Computed values

Task: estimate the optB88-vdW//r²SCAN+rVV10 result for the reaction O-H* + HfCp(NMe2)3 → O-Hf(NMe2)3* + CpH (HfCp(NMe2)3 = (cyclopentadienyl)tris(dimethylamido)hafnium) on β-Si3N4(0001) with 6.0 OH and 6.0 NH per nm² (1.50 nm² cell) (remark: not checked against measurements; the slab has a lower form).
Answer: ΔE_rxn (separated reactants → separated products) -0.97 eV

Task: estimate the rev-vdW-DF2 result for the reaction SiF2I* → SiF2* + I* on Si-terminated hexagonal MoSi2(10-11) (remark: not checked against measurements; the surface itself rearranges).
Answer: reaction energy for separately adsorbed reactants and products -0.60 eV

Q: What does rev-vdW-DF2 give for the decomposition of adsorbed SiI3 to adsorbed SiI2 and adsorbed I on silicon-terminated TiSi(210) (indexed with b < c < a) (remark: not checked against measurements; an adsorbate has partly split; a bond is so stretched that an adsorbate may be little more than its pieces)?
A: The reaction energy for separately adsorbed reactants and products is -0.44 eV.

Task: estimate the rev-vdW-DF2//r²SCAN+rVV10 result for the reaction Hf(NMe2)4 → C8H23HfN4* + H* (by C-H scission; Hf(NMe2)4 = tetrakis(dimethylamido)hafnium) at a full inhibitor layer of 1,3-dimethylimidazol-2-ylidene (bound by IMe → C5H7N2* + ½ H2; 3.4 per nm²) on clean copper (111) surface (1.48 nm² supercell) (remark: not checked against measurements; a product has no bond to the surface, and might desorb; the inhibitors move aside, over an unknown barrier).
Answer: ΔE_rxn (separated reactants → adsorbed products) 0.62 eV

Task: estimate the RPBE//rev-vdW-DF2 result for the reaction CH3C(O)CHCHCHCH* → CH3C(O)CHCHCHC* + H* on Rh(211) (remark: not checked against measurements).
Answer: reaction energy for separately adsorbed reactants and products -0.61 eV

Q: What does optB88-vdW//rev-vdW-DF2 give for the dissociation of adsorbed CH3CNC into adsorbed CH2CNC and H on Ru(10-15) (remark: not checked against measurements)?
A: The reaction energy for separately adsorbed reactants and products is -0.03 eV.

Q: What does r²SCAN+rVV10//rev-vdW-DF2 give for cleavage of adsorbed cyclo[CH(SiH3)CHCHCHCH] into adsorbed cyclopentadienyl and adsorbed SiH3 on the Si-terminated Mo3Si(110) surface (remark: not checked against measurements)?
A: The reaction energy for separately adsorbed reactants and products is -0.01 eV.

Q: What does ωB97M-V//r²SCAN+rVV10 give for the reaction O-H* + Hf(NMe2)4 → O-Hf(NMe2)3* + HNMe2 (Hf(NMe2)4 = tetrakis(dimethylamido)hafnium) at a full inhibitor layer of trimethoxy(propyl)silane (bound by Si(nPr)(OMe)3 + H* → SiC5H13O2* + CH4O; 2.5 per nm²) on a-HfO2 (6.7 OH/nm²) (1.19 nm² supercell) (remark: not checked against measurements; one patch of a glass that a learned potential made)?
A: The ΔE_rxn (separated reactants → adsorbed products) is 0.20 eV and the ΔE_rxn (separated reactants → separated products) is 0.23 eV.